Calculated properties

Compound; Space group; System; Functional; Remark; Result
ruthenium metal; R3̄m; -; HISS; -; "density of states within about 0.2 eV of the Fermi level 0.651 states/eV per atom; mean Fermi velocity 6.989 10⁵ m/s"
CaPt2Ga2; I4/mmm; (100) surface, 8.2 Å film; optB88-vdW; -; density of states within about 0.2 eV of the Fermi level 0.445 states/eV per atom
Mg2HfZn3; P4/mmm; (110) surface, 8.9 Å film; r2SCAN+D3(BJ)-ATM+SOC; -; density of states within about 0.2 eV of the Fermi level 0.456 states/eV per atom
InAg₂Ca; Fm3̄m; (1 1 0) slab, 4.9-Å-thick slab; HSE06; -; density of states within about 0.2 eV of the Fermi level 0.403 states/eV per atom
ZrYGe; -; (100)-cut slab, film thickness ~8 Å, plane indexed on the ordered lattice; vdW-DF3-opt1; -; density of states within about 0.2 eV of the Fermi level 1.053 states/eV per atom
HgAsP; R3m; (112̄0) slab, 3.5-Å-thick slab; v2-sregTM; -; density of states within about 0.2 eV of the Fermi level 0.435 states/eV per atom
NiCo₃; P6₃/mmc; (101̄0) slab, 8.5-Å-thick slab; HSE06; doubtful: the cells may be in different spin or electronic states, so their differences needn't come from the stated change; "density of states within about 0.2 eV of the Fermi level 0.315 states/eV per atom; spin polarisation near the Fermi level -30.55 %; largest spin moment on one atom 2.082 μB"
TaNbNi2Al4; Cm; -; PBEsol; -; "density of states within about 0.2 eV of the Fermi level 0.750 states/eV per atom; shear modulus (Hill average) 54.18 GPa; Young's modulus (Hill average) 145.3 GPa; Poisson's ratio (Hill average) 0.341; longitudinal speed of sound in a polycrystal 5.588 km/s; transverse speed of sound in a polycrystal 2.745 km/s"
Sr2AuCu; P21/m; (010) surface, 6.7 Å film; HSEsol+SOC; -; density of states within about 0.2 eV of the Fermi level 0.426 states/eV per atom
Ni5GeAs2; -; (001) film, about 11 Å thick (on the ordered crystal's own axes), with Bi for the outermost As; HSE06; -; density of states within about 0.2 eV of the Fermi level 0.312 states/eV per atom
GaNi₂Pt; I4̄m2; (1 0 0) slab, 5.6-Å-thick slab; optB88-vdW; -; density of states within about 0.2 eV of the Fermi level 1.306 states/eV per atom
Al₃Ga₃Zn₂; Immm; -; PBEsol; doubtful; density of states within about 0.2 eV of the Fermi level 0.329 states/eV per atom